harmonic transition-state theory on rev-vdW-DF2 gives the reaction Mo((CH3)3CNH)(NH3)* → Mo(NH3)* + (CH3)3CNH* on Mo/N-terminated β-Mo2N(001) (remark: this method missed its lab check on barriers) a log10 of the forward rate constant in s⁻¹ (200 °C) of 6.3, a log10 of the forward rate constant in s⁻¹ (300 °C) of 7.6, a log10 of the forward rate constant in s⁻¹ (400 °C) of 8.5 and a log10 of the backward rate constant in s⁻¹ (300 °C, per site at unit coverages) of 9.0.

HSE06 gives substitutional Br on the N site in wurtzite AlN [P6_3mc] (charge +2) an on-site force constant of Br (softest direction) of 12.2 eV/Å², an on-site force constant of Br (intermediate direction) of 13.9 eV/Å² and an on-site force constant of Br (stiffest direction) of 13.9 eV/Å².

DD-PBE0 gives interstitial H in amorphous In-Ga-Zn oxide (In:Ga:Zn = 2:1:3) (Fermi level at the conduction band minimum, against ½H2) (remark: a learned potential made the glass; not checked against measurements; some of its traps are shallow in r2SCAN, and may ionise in a larger cell) a standard deviation over sites of the formation energy (charge -1) of 0.42 eV.

r²SCAN predicts that interstitial H in wurtzite BeO [P6_3mc] (charge -1, atom: Be with 4 O at 1.58 to 1.67 Å, 3.2 Å from the defect) has a Bader charge of Be (ground state) of 1.72 e and a change in the Bader charge of Be (from the perfect crystal) of 0.00 e.

ωB97M(2)//PBE0-D3(BJ) gives the gas-phase reaction [AlH2(OH)]2 → 2 AlH2(OH) (remark: not checked against measurements) a dissociation enthalpy at 298 K of 228.0 kJ/mol.

PBEsol gives Sr-doped wurtzite ZnO with Sr on 8.33% of cation sites (stress-free, one quasi-random Zn44Sr4O48 cell, single domain) (remark: not checked against measurements) an elastic constant C11 of 183 GPa, an elastic constant C12 of 114 GPa, an elastic constant C13 of 103 GPa, an elastic constant C33 of 187 GPa and an elastic constant C44 of 33 GPa.

HSE06 (relaxed in HSE06) predicts that self-trapped holes (a peroxide at charge +2) in amorphous In-Ga-Zn oxide (In:Ga:Zn = 1:1:2) (on atoms within a few Å of an O site at the top of the valence band, originally bonded to Ga at 1.82 Å, Zn at 1.90 Å, Zn at 2.03 Å, Zn at 2.22 Å) (remark: a learned potential made the glass; not checked against measurements, and a related check on crystals missed; one site in one model; includes a lasting rearrangement of the glass) has a transition level below conduction band (+2/+1) of 1.71 eV, a transition level below conduction band (+1/0) of 1.88 eV, a transition level above valence band (+2/+1) of 0.85 eV and a transition level above valence band (+1/0) of 0.68 eV.

r2SCAN on r2SCAN+rVV10 geometries gives one N2 molecule in amorphous Si40C44H60 (SiC:H, [H] = 42 at.%) (at one cell's bottleneck, in a ring of 12 Si and 12 C atoms, centred 1.37 Å from the nearest atom of the undisturbed glass, closest contact N to H 2.19 Å) (remark: not checked against measurements; the glass is a bond-switching model) a barrier to permeation (highest point of the easiest path through the glass, relative to the free gas) of 2.46 eV and a barrier to diffusion (highest point of the easiest path through the glass, relative to the lowest site) of 1.86 eV.

PBEsol on rescaled r2SCAN geometries gives a freestanding (100) thin film (t = 3.1 nm) of Au [Fm-3m] (15 atomic layers, 300 K, current along [001]) (remark: not checked against measurements) a ballistic conductance per width of 32.8 G₀/nm, a ballistic conductance per cross-sectional area of 0.830 ×10¹⁵ S/m², a ratio to the bulk's ballistic conductance per area of 0.940 and a ratio to the bulk's conductivity (at the same constant relaxation time) of 0.912.

r2SCAN+rVV10 gives HCl on clean β-Ga2O3(010) (coverage 0.73 per nm², intact) (remark: the surface is metastable, as it has a lower form; at best metastable, as a reacted form is lower in r2SCAN+rVV10) a net Bader charge on the adsorbate of 0.05 e and a vacuum level shift on adsorption of -0.37 eV.

r2SCAN+rVV10 predicts that the antipolar Pbca phase of ZrO2 with 6.25% of the cations replaced by Y, another 6.25% by Gd and 3.12% of the O atoms removed for charge compensation (stress-free, one quasi-random Zr28Y2Gd2O62 cell) has an effective coordination number of O of 3.4 and a mean bond length of O of 2.154 Å.

harmonic transition-state theory on rev-vdW-DF2 gives the reaction CCN* → CN* + C* on Ru(0001) (remark: this method missed its lab check on barriers) a log10 of the forward rate constant in s⁻¹ (200 °C) of 4.3, a log10 of the forward rate constant in s⁻¹ (300 °C) of 5.7, a log10 of the forward rate constant in s⁻¹ (400 °C) of 6.7 and a log10 of the backward rate constant in s⁻¹ (300 °C, per site at unit coverages) of -0.3.

RPBE//rev-vdW-DF2 predicts that Zr(N(CH3)2)Cp adsorbed on Si-terminated ZrSi2(021) (axes c < a < b) (remark: the same calculation in rev-vdW-DF2 missed its lab check) has a formation energy (against Zr(s), CH4(g), NH3(g) and H2(g)) of 6.57 eV.

ωB97X-D3(BJ) gives the gas-phase protolysis Ru(C2H5)Cp(CO)2 + HCl → Ru(C2H5)Cl(CO)2 + CpH a Ru-Cl distance (new bond in the first product) of 2.32 Å, a Ru-Cl Mayer bond order (new bond in the first product) of 0.84, a Hirshfeld charge on the Ru in the first product of 0.35 e, a H-C distance (new bond in the second product) of 1.11 Å and a H-C Mayer bond order (new bond in the second product) of 0.92.

r2SCAN-D4//ωB97X-D3(BJ) predicts that the gas-phase dissociative ionization e⁻ + PH(OMe) → P(OMe) + H⁺ + 2 e⁻ (remark: not checked against measurements) has a thermochemical threshold energy at 0 K of 16.67 eV.

RPBE//rev-vdW-DF2 predicts that the elementary step CCHCH2CCCHCHC* + * → CHCCCH2CHC* + CHC* on Rh(211) (remark: not checked against measurements) has a reaction energy (each species adsorbed separately) of -0.56 eV.

HSE06 gives C on Se's site in free-standing monolayer WSe2 (2H) under 4% biaxial tension a most stable charge with Fermi level in mid gap of 0.00 e, a highest stable charge of 0.00 e and a lowest stable charge of -1 e.

r²SCAN predicts that an O atom (bonded to 2 In and 2 Ga; 3.92 Å from the defect) at interstitial H (charge -1; as a hydroxyl; nearest metals Ga at 2.4 Å, In at 2.5 Å, In at 2.8 Å, Ga at 2.9 Å and Ga at 3.0 Å) in In-Ga-O in the amorphous phase (In:Ga at. ratio 1:2) (remark: such values missed their lab check; a learned potential made the glass; it may ionize in a larger cell; metals trap two of the electrons, and in HSE06 such forms are almost never as stable as charge +1) has a quadrupole coupling C_Q of ¹⁷O of -2.95 MHz and a field-gradient asymmetry η of 0.41.

PBEsol predicts that zinc blende GaN with Mg on 16.7% of the cation sites and Si on 16.7% of the cation sites (stress-free, one quasi-random Ga32Mg8Si8N48 cell) (remark: not checked against measurements) has an energy relative to the wurtzite phase of -2.9 meV per formula unit.

LDA on r2SCAN+rVV10 geometries gives an isolated slab with 8 metal-atom layers built from bulk P42/nmc HfO2 in the (100) orientation (indexed on a 3.6 × 3.6 × 5.2 Å cell, with 1 H2O taken up on each face per 37 Å² cell) (remark: the same calculation in r2SCAN+rVV10 missed its lab check; it may have no barrier to the lower form; only metastable) a surface energy (mean of both faces, relative to the crystal and free H2O at 0 K) of 0.77 J/m².

PBEsol gives interstitial N at the Σ3 (112)[1-10] symmetric tilt grain boundary in L12 Al3Sc (0.61 solute atoms per nm²) (remark: not checked against measurements) a segregation energy from the same sort of site in bulk Al3Sc (negative if bound) (most stable site) of -0.88 eV.

scalar-relativistic PBE0 predicts that a pair of neutral B and Lu atoms in vacuum (lowest electronic state found, relative to the separate atoms) (remark: not checked against measurements) has an interaction energy (1.6 Å apart) of 1.772 eV, an interaction energy (1.8 Å apart) of -0.725 eV and an interaction energy (2 Å apart) of -1.998 eV.

r2SCAN-D4//ωB97X-D3(BJ) gives gaseous Hf(NMe2)(OH)2 (name: (dimethylamido)dihydroxohafnium) (remark: not checked against measurements) a vertical ionization energy of 6.24 eV, an adiabatic ionization energy of 6.02 eV, a vertical electron affinity of 0.11 eV, an adiabatic electron affinity of 0.25 eV and an anion vertical detachment energy of 0.68 eV.

ωB97M-V//ωB97X-D3(BJ) gives H⁺ loss from the rearranged gas-phase RuH2(CO)3⁺ ion to give RuH(CO)3 (remark: not checked against measurements) a dissociation energy at 0 K of 8.66 eV.

optB88-vdW//rev-vdW-DF2 predicts that the reaction IrCp(CO)2(g) + 5 NH3(g) → Ir(s) + 5 HCN(g) + 2 CO(g) + 15/2 H2(g) (remark: this method missed its lab check, putting depositions too far uphill) has an electronic reaction energy of 10.62 eV, a reaction free energy with each gas at 1 bar (200 °C) of 3.29 eV, a reaction free energy with each gas at 1 bar (300 °C) of 2.14 eV and a reaction free energy with each gas at 1 bar (400 °C) of 0.98 eV.

PBE0-D3(BJ)//ωB97X-D3(BJ) gives the OH⁻ + RuCl fragmentation channel in DEA to gaseous RuCl(OH) (remark: not checked against measurements) a thermochemical threshold energy at 0 K of 2.16 eV.

r2SCAN ΔSCF on r2SCAN+rVV10 geometries predicts that a surface Ga atom (bonded to 4 O, and to O of the adsorbate; 1.1 Å below the adsorbate-free surface's top heavy atom) beside the adsorbed product of the step O-WF5* + H2O → O-WF4(OH)* + HF (earlier: WF6 binds at O-H and loses F as HF) on am-InGaZnO4 with a surface OH concentration of 6.9 per nm² (coverage 0.86 per nm²) (remark: its lab check passed, but had no case like this; one small patch, and a learned potential made the glass; the surface is metastable, as it has a lower form; the product may have lower forms) has a core-level Ga 2p3/2 binding-energy shift (relative to the substrate's own line) of 0.62 eV, an initial-state part of the Ga 2p3/2 shift (relative to the substrate's own line) of 0.12 eV and a final-state (screening) part of the Ga 2p3/2 shift (relative to the substrate's own line) of 0.50 eV.

CCSD(T)//ωB97X-D3(BJ) gives gaseous GaClI (name: chloroiodogallium) (remark: not checked against measurements) a vertical ionization energy of 8.60 eV, an adiabatic ionization energy of 7.68 eV and an adiabatic electron affinity of 3.15 eV.

BEEF-vdW on rev-vdW-DF2 geometries predicts that an ordered monolayer of the thiol C4H10S (R-SH → RS* + H*, R = butyl, H* on a surface anion) on bare rutile SnO2(110) (remark: not checked against measurements; sensitive to the slab's thickness; a small difference, which magnifies errors; at one density or more, the slab's gap closes, so charge may pass between its sides) has a reaction energy per added molecule (on going from 3.11 to 4.66 per nm², negative if favourable) of 0.0 eV.

r2SCAN with spin–orbit coupling + Boltzmann transport with a constant mean free path predicts that TaTe4 (tantalum telluride) [P4/mcc] (r2SCAN structure) (remark: the same calculation in r2SCAN missed its lab check; without dispersion, so weakly bound layers or chains may lie too far apart; so anisotropic that a polycrystal's value can lie far from the mean) has an apparent carrier density from the size of the mean Hall coefficient at 295 K of 0.428 ×10²² cm⁻³ and a Hall mobility at 295 K per nm of mean free path of 3.42 cm²/(V s).

PBEsol gives the step along [011] on the Al-terminated (100) surface of RuAl intermetallic [Pm-3m] (unreconstructed, one layer high, from the vicinal (5 -1 1) surface with terraces 10.5 Å wide, lowest-energy edge termination in PBEsol at midway chemical potentials, whose least coordinated atom is Al with 6 neighbours, stoichiometric, for the Al atom with 13 neighbours within 3.09 Å) an outward displacement from the bulk site (normal to the vicinal surface) of -0.07 Å and a mean change in its bond lengths from the bulk of -1.2 %.

HSE06 (relaxed in HSE06) gives one extra H2O molecule (intact or dissociated into two OH groups) in amorphous In-Ga-Zn-O (In:Ga:Zn = 2:1:2) (mean over sites beside voids) (remark: a learned potential made the glass; not checked against measurements, and a related check on crystals missed) an energy as two hydroxyls less that as the whole molecule of -0.20 eV.